Computed values

At the HSE06 hybrid DFT level, Ga3Al2P2Sb3(010) (space group Cm) (4.1 Å film) shows a calculated Eg^dir of 2.161 eV.

At the DFT (PBEsol) level, Ti5Rh4Pd (space group P4/mmm) shows a ΔHf of -0.71 eV atom⁻¹.